Computed values

| Formula | Space group | Functional | net magnetization [Bohr magnetons per atom] |
|---|---|---|---|
| Rh3 Sb2 | No. 187 | r2SCAN | 0.00 |
| N4 Sc3 Zr1 | No. 65 | r2SCAN+rVV10 | 0.00 |